Calculated properties

r2SCAN+rVV10 run on amorphous SiO₂ with 4.1×10¹⁴ OH/cm², reaction O-H* + Mo(C6H6)2 → O-Mo(C6H6)(C6H6·H)* at a full inhibitor layer of acetic acid (bound by AcOH + OH* → C2H3O2* + H2O; 3.4 per nm²), less one molecule per cell,, simulation cell cross-section 1.45 nm² (remark: an unconfirmed saddle; one patch of a glass that a learned potential made; the slab has a lower form) finished: r‡(H–C) for the reacting atoms = 1.44 Å, r‡(Mo–O) for the reacting atoms = 2.30 Å, r‡(O–H) for the reacting atoms = 1.17 Å, r‡(Mo–C) for the reacting atoms = 3.14 Å
r²SCAN run on c-In₂O₃, (C_O + Hᵢ) complex, charge +1, C1 symmetry, local vibrational mode: the 6th highest of 6, in a phonon gap (remark: may lie within the host's longitudinal optical band) finished: kinetic energy distribution (KED) fraction for the C atom in the defect = 0.13, fraction of the mode's kinetic energy on one O atom 1.49 Å from the defect C atom = 0.11, largest single-atom fractional contribution to the kinetic energy of the mode among 3 nearby oxygen atoms = 0.09, fraction of the mode's kinetic energy on one In atom 2.31 Å from the defect C atom = 0.06, fraction of the mode's kinetic energy on a nearby O atom (2nd largest contribution among 3 such atoms) = 0.06, normalised kinetic energy distribution (KED) weight of the O atom contributing 3rd most to the mode out of 3 nearby = 0.06
PBE0-D3(BJ) run on gas-phase reaction FeCp2 + HF → FeCpF + CpH (remark: not checked against measurements; the products need a change of spin; the barrier from the reactants' complex may be much higher) finished: ΔH‡ (298 K), one step, relative to separated reactants = 152.7 kJ/mol, ΔS_act at 298 K, 1 bar (one step, reactants at infinite separation) = -96 J/(mol K)
r2SCAN on HSE06 geometries run on α-Al₂O₃, (Hᵢ + Hᵢ) complex, charge -1, spin 1/2, about C1 symmetry, nucleus: O with 4 Al at 1.88 to 1.98 Å and 1 H at 2.01 Å, 2.01 Å from the atom with the most spin (remark: this charge is never the stable one) finished: e²qQ/h for ¹⁷O = 2.24 MHz, Voronoi spin population of the atom = 0.056 electrons
r2SCAN+rVV10 run on wurtzite GaN with Mg on 8.33% of the cation sites and Zr on 8.33% of the cation sites, (0001) film at -2% biaxial strain, one quasi-random Ga40Mg4Zr4N48 cell finished: average Bader charge of Ga = 1.66 e, average Bader charge of Mg = 1.69 e, average Bader charge of Zr = 2.28 e, average Bader charge of N = -1.72 e
PBEsol ΔSCF on r2SCAN+rVV10 geometries run on clean RuAl(110) slab, Cl atom (in Cl3Ti; bonded to Ti, and to Ru of the surface; one of 3 alike) of reacted TiCl4 (split into Cl3Ti (on Al and Ru) and Cl (on Al and Ru)), at a coverage of 1.00/nm² (remark: not checked against measurements; other products may be lower) finished: ΔEB(Cl 2p3/2) relative to Ti-bonded Cl in TiCl₄ gas with the surface's pre-adsorption work function added = -2.44 eV
r2SCAN ΔSCF on r2SCAN+rVV10 geometries run on a-InGaZnO₄ with OH coverage of 6.9 nm⁻², O atom (bonded to O, and to O of the surface) of intact adsorbed O3, at a coverage of 0.86/nm² (remark: its lab check passed, but had no case like this; one small patch, and a learned potential made the glass; the surface is metastable, as it has a lower form; a bond of the surface opens) finished: O 1s initial-state shift vs. the substrate line = 4.05 eV
scalar-relativistic CCSD(T) run on isolated neutral Kr–Te atom pair, lowest-energy state found, with respect to the isolated atoms (remark: not checked against measurements) finished: interatomic potential energy U(r) at r = 0.9 Å = 363.3 eV, interatomic potential energy U(r) at r = 1 Å = 236.8 eV, interatomic potential energy U(r) at r = 1.1 Å = 159.6 eV, interatomic potential energy U(r) at r = 1.2 Å = 109.8 eV, interatomic potential energy U(r) at r = 1.3 Å = 76.13 eV, interatomic potential energy U(r) at r = 1.4 Å = 52.74 eV
r2SCAN + transition-state theory with a kT/h prefactor run on three-coordinated Si defect (2 × Si, 1 × O neighbors) near the interface of Si(001) with a SiO₂/HfO₂ stack, SiO₂ next to the Si, 0.6 Å into the Si from interface 1, the upper (001) face of Si against SiO2, total charge 0, reaction: Si-H + H2O → Si-OH + H2 (remark: one path at one site in one model; not checked against measurements) finished: log10 of the forward rate constant (s⁻¹) from the ZPE-corrected barrier at 125 °C = -28.4, log10 of the forward rate constant (s⁻¹) from the ZPE-corrected barrier at 400 °C = -11.3
B2GP-PLYP-D3(BJ)//ωB97X-D3(BJ) run on gas-phase dissociative ionization e⁻ + Ga(acac)2 → Ga(acac) + acac⁺ (rearranged) + 2 e⁻, acac: acetylacetonato (remark: not checked against measurements) finished: thermochemical onset at 0 K = 10.39 eV
r2SCAN+rVV10 run on bare Ru(0001), tricarbonyl(trimethylenemethane)ruthenium adsorbed on a full inhibitor layer of butylamine (bound by BuNH2 → C4H10N* + ½ H2; 2.5 per nm²), 1.57 nm² cell (remark: it binds more strongly between the inhibitors) finished: d_min(H_molecule–H_inhibitor) = 2.08 Å, vertical position of the precursor's Ru atom relative to the topmost non-hydrogen atom of the unperturbed layer, positive above = 1.7 Å, adsorbate net charge from Bader analysis = -0.04 e
rev-vdW-DF2 run on CHC(C)O* dissociation into CCO* and CH* on Cu(111) (remark: this method missed its lab check; a lower path, on which other bonds change too, may exist) finished: transition-state energy relative to the adsorbed reactant = 0.61 eV
r2SCAN on r2SCAN+rVV10 geometries run on (110) surface of molybdenum with a 2×1 superstructure of oxygen in threefold hollows at half-monolayer coverage, surface Mo atom (bonded to 2 O and 10 Mo, and to Cl of the adsorbate; 1.1 Å below the adsorbate-free surface's top heavy atom; one of 2 alike) beside the adsorbed product of the step HfCl4 → HfCl3* + Cl*, at a coverage of 0.89/nm² (remark: the product may have lower forms) finished: Mo Bader charge (ground state) = 0.68 e, net Bader charge of the core-ionized molybdenum atom, core-hole charge included = 0.21 e, range of initial-state Mo 3d5/2 core-level shifts among like atoms (max − min) = 0.14 eV
optB88-vdW//r2SCAN+rVV10 run on Si(100)-(2×1) with two H per dimer, one on each dimer atom, reaction Si-H* + SiMe3(NMe2) → Si-NMe2* + SiHMe3 (SiMe3(NMe2) = (dimethylamino)trimethylsilane), simulation cell cross-section 1.18 nm² (remark: r2SCAN+rVV10 missed its lab check on barriers) finished: Ea from the adsorbed state = 1.42 eV, energy of the transition state with respect to the separated reactants = 0.81 eV
HSE run on Pca2₁ ZrO₂ with Sr on 3.12% and Mo on 3.12% of the cation sites, cell and ions relaxed to zero stress, single Zr₃₀SrMoO₆₄ SQS cell (remark: not checked against measurements) finished: Hill average of the bulk modulus, KH = 165 GPa, modulus of rigidity (Hill average) = 90 GPa
r²SCAN run on added Al atom in a-SiOCN (11% H), in charge state +1, mean value across supercells (remark: the glass is a bond-switching model) finished: Q_Bader(Al) at the initial minimum of the migration path = 2.38 e, total magnetisation at the starting point of the migration path = 0 μ_B, minimum Al–neighbour separation at the beginning of the migration path = 1.66 Å, E_strain(IS) of the amorphous host, migration = 5.34 eV
r2SCAN+rVV10//rev-vdW-DF2 run on dissociation of adsorbed CH₃CCH₂ into adsorbed CH₃CCH and H on the Co/Si-terminated CoSi(100) surface (remark: not checked against measurements; the slab's lower magnetic state isn't used) finished: ΔE_rxn (species adsorbed separately) = 0.73 eV
r2SCAN-D4//ωB97X-D3(BJ) run on reactant complex of the gas-phase reaction HF + Si(NH2)3 → H + SiF(NH2)3, doublet; second reactant: a molecular model of a K centre, which is a threefold Si with an unpaired electron; surface modeled: silicon nitride (remark: not checked against measurements) finished: enthalpy minus the summed enthalpies of the isolated reactants, all at 298 K = -51.4 kJ/mol
a collision-limit estimate on PBE0-D3(BJ) run on gas-phase reaction [NiI2]2 → 2 NiI2 (remark: not checked against measurements; a ground state's spin is unsure) finished: log10 of the upper-bound first-order rate constant (s⁻¹) in the high-pressure limit at 200 °C = 2.9, log10 of the upper-bound first-order rate constant (s⁻¹) in the high-pressure limit at 300 °C = 5.5, log10 of the upper-bound first-order rate constant (s⁻¹) in the high-pressure limit at 400 °C = 7.3
r2SCAN+rVV10 run on H-free amorphous silicon oxycarbide with 9 at.% C (Si₄₂C₁₀O₆₄ model), one NH3 molecule, static, min.-energy site, 1 cell, d(center–nearest atom) = 2.29 Å in pristine glass, min. contact d(N···Si) = 1.96 Å (remark: the glass is a bond-switching model; for the intact gas, which may also react with the glass) finished: harmonic vibrational frequency of the guest's highest mode with the glass atoms frozen = 3530 cm-1, 2nd highest harmonic frequency from the guest-only partial Hessian = 3520 cm-1, guest harm. vib. freq. (3rd highest, glass fixed) = 3420 cm-1, 4th highest harmonic eigenfrequency of the guest with the glass immobilised = 1620 cm-1, 5th highest harmonic eigenfrequency of the guest with the glass immobilised = 1620 cm-1, 6th highest harmonic eigenfrequency of the guest with the glass immobilised = 1330 cm-1
RPBE//rev-vdW-DF2 run on bimolecular surface step on Al/Co-terminated CoAl(110) that takes Co(tmeda)Cl₂* + AlH(CH₃)₂* to Co(tmeda)Cl* + AlH(CH₃)₂Cl*, tmeda: tetramethylethylenediamine (remark: may include the slab's own magnetism; only an estimate, as no saddle converged; further bonds break past the saddle) finished: activation energy relative to the separately adsorbed reactants = 0.55 eV
HSE06 ΔSCF on r2SCAN geometries run on amorphous phase of In-Ga-Zn-O with 10:1:1 cation stoichiometry, hydroxyl's O at interstitial H (charge +1) (remark: a learned potential made the glass; some sites aren't minima in HSE06; some sites include a lasting rearrangement of the glass) finished: 1σ width of the O 1s core-level shift (CLS) distribution for 15 sites = 0.47 eV
LAK on r2SCAN geometries run on amorphous phase of In-Ga-Zn-O with 2:1:1 cation stoichiometry, In atom (bonded to 5 O at 2.04 to 2.19 Å), defect-free, melt-quenched sample 5 (remark: such values missed their lab check, which had only other elements; a learned potential made the glass) finished: ¹¹⁵In quadrupolar coupling constant C_Q = 255 MHz
rev-vdW-DF2 run on O2 adsorbed on Ni/Si-terminated NiSi(111) finished: change in zero-point energy upon adsorption = 0.04 eV, adsorbate net charge from Bader charge analysis = -1.61 e, ΔΦ (after minus before adsorption) at one adsorbate per 1.16 nm² = 0.35 eV, top harmonic vibrational frequency of the adsorbed species = 593 cm-1